Computed values

bare c-TaN(100) (distorted), reaction [C5H4N]* + MoCl5 → Cl* + [C5H4N]MoCl4* at a full inhibitor layer of pyridine (bound by pyridine → C5H4N* + ½ H2; 5.2 per nm²), 1.54 nm² periodic slab, gas held at 10 Pa
functional: transition-state theory on r2SCAN+rVV10
remark: not checked against measurements; a structure isn't fully relaxed; each molecule is taken to wait as the bound ion; from a constrained structure, not a true saddle; the adsorbed precursor is ionized, so this holds only at about one per cell; the final products' energy is unknown; the ideal slab's distortion is peculiar to this cell; the reference layer relaxed to a lower form; with estimated vibrations
common logarithm of the net per-site reaction rate in s⁻¹ at 250 °C, competition from other reactions ignored: -37.8
common logarithm of the net per-site reaction rate in s⁻¹ at 400 °C, competition from other reactions ignored: -27.1
common logarithm of the net per-site reaction rate in s⁻¹ at 550 °C, competition from other reactions ignored: -20.2

O-MoO<sub>2</sub>Br*-bearing hydroxylated monoclinic ZrO<sub>2</sub>(-111) (4.5 bridging OH per nm²), from O-H* + MoO<sub>2</sub>Br<sub>2</sub> → O-MoO<sub>2</sub>Br* + HBr, reaction MoO2Br* + H2 → MoHO2* + HBr, 1.33 nm² periodic slab, gas held at 10 Pa
functional: transition-state theory on r2SCAN+rVV10
remark: not checked against measurements; the reference surface relaxed to a lower form
lg(k<sub>rev</sub>/s⁻¹), T = 250 °C: 12.0
Arrhenius activation energy for desorption of the gaseous product at 250 °C: 0.25 eV
log10 of the pre-exponential of the product desorption step in s⁻¹ at 250 °C: 15.4
log10 k<sub>des</sub> (k<sub>des</sub> in s⁻¹) for the gaseous product at 250 °C: 13.0
log10 of the probability of reaction per gas-surface collision at 250 °C: -17.2